DFT results

formula, space group, theory, remark, DOS within ~0.4 eV of E_F [states/eV per atom]
η-MgZn2, -, AM05, doubtful, 0.269
MgPd2PtN3F3, Pm, PBE, -, 0.361